First-principles data

According to B3LYP-D4/C-PCM, the WO2(OH)-OWO2OH cluster model of WO3 at the first transition state of tungsten–oxygen bond scission by H2PO4⁻ in water (3 further explicit waters, etchant at 1 mol/L, a path on which the metal first binds the new group; at this point: W-O forms and H transfer) has a r(W–O_leaving) of 1.878 Å, an abs(ν_imag) of 58 cm⁻¹, an internuclear distance of the nascent W–O bond of 2.965 Å and a forming bond–leaving group bond angle of 74 deg.